First-principles data

ordered Hf0.5Ti0.5N(11-20) [R-3m, No. 166], 4.6 Å film / r²SCAN / average nearest-neighbor distance ⟨dNN⟩ 2.114 Å / slab thickness between the outermost nuclei 3.047 Å / minimum interatomic distance 2.066 Å
Nb2RhAu2(110) [Immm, No. 71], 9.3 Å film / r²SCAN / average nearest-neighbor distance ⟨dNN⟩ 2.710 Å / slab thickness between the outermost nuclei 7.320 Å / minimum interatomic distance 2.553 Å
Ga4SiO8 [C2/m] / PBEsol / E_f -2.10 eV/atom
TaCo2Al5(100) [I4/mmm, No. 139], 3.9 Å film / r²SCAN+rVV10 / work function Φ 4.53 eV